First-principles data

We ran DFT-LDA on a N dopant on a C site in hexagonal Zr3C2S (P63/mmc) (1 in 16) and found that its DOS near E_F (about ±0.4 eV) is 0.247 states/eV per atom.
When P substituting for B in Nb3Ru5B2 (P4/mbm) (1 in 8) is calculated with HSE06 hybrid DFT, the DOS near E_F (about ±0.4 eV) is 0.239 states/eV per atom.
When cubic manganese metal (Mn) (Fm-3m) is calculated with r2SCAN meta-GGA, the DOS near E_F (about ±0.4 eV) is 1.326 states/eV per atom.
We ran r2SCAN meta-GGA on a Cu dopant on a Fe site (site 3 of 3) in rhombohedral Mn3Fe5 (R-3m) (20% Cu) (remark: doubtful) and found that its DOS near E_F (about ±0.4 eV) is 0.798 states/eV per atom, its spin polarization around the Fermi energy is -34.49 %, its net μ_spin per cell is 14.76 μB and its maximum spin magnetic moment on a single atom is 3.386 μB.